Computed values

monoclinic AgSrBa (C2/m, No. 12); r2SCAN meta-GGA; single-crystal elastic constant C46: -1.0 GPa
monoclinic Zn2Mg3La (C2/m, No. 12); r2SCAN meta-GGA; hyperbolic spectral bandwidth Δ(ħω): 0.00 eV; average interband contribution to Im(ε) in the 800–2500 nm range: 39
orthorhombic Al4SrSe7 (Pmn21, No. 31); r2SCAN+rVV10; single-crystal elastic constant C11: 48.1 GPa; single-crystal elastic constant C12: 16.5 GPa; single-crystal elastic constant C13: 8.6 GPa; single-crystal elastic constant C22: 59.2 GPa; single-crystal elastic constant C23: 4.6 GPa; single-crystal elastic constant C33: 45.7 GPa
triclinic V2FeAgO7 (P-1, No. 2); r2SCAN+U; average QTAIM charge of Ag: 0.74 e; average QTAIM charge of Fe: 2.02 e; average QTAIM charge of V: 2.30 e; average QTAIM charge of O: -1.05 e